vdW-DF3-opt2 run on Cd2Zn5Te7 (R3m), Hg_{Cd} (site 1 of 2), 1 of 6 replaced finished: calculated largest eigenvalue gap in the neighborhood of the Fermi level = 0.601 eV, calculated highest occupied to lowest unoccupied eigenvalue gap = 0.601 eV
r2SCAN run on Ti6CuAl (P-6m2), neutral Ti vacancy (site 2 of 2), 24-atom cell finished: density of states within about 0.4 eV of the Fermi energy = 1.222 states/eV per atom
AM05 run on RbFeMo2O8 (P-3) (remark: not the ground state) finished: net magnetic moment μ = 0.42 μ_B/atom
TASK run on ScPdP (Pnma), (001) face, 3.7 Å thick finished: ionization potential (IP) = 3.46 eV
r2SCAN run on Mg2Sc3Pd3 (P63/mcm), Ti substituting for Sc, 1 in 12 finished: density of states within about 0.4 eV of the Fermi energy = 0.725 states/eV per atom
HSE06 run on Al4AsSb3 (I-42m), Zn_{Al} (site 1 of 2), 1 of 16 replaced finished: calculated largest eigenvalue gap in the neighborhood of the Fermi level = 1.416 eV, calculated highest occupied to lowest unoccupied eigenvalue gap = 0.000 eV
WC run on Mg2CdHgZn4Te8 (Amm2) (remark: doubtful: it includes the strain energy of another functional's geometry) finished: ΔHf = -0.44 eV/atom
HSEsol run on Sr2PdIn2 (C2/m), (001) face, 11.0 Å thick finished: calculated VBM–CBM gap = 0.00 eV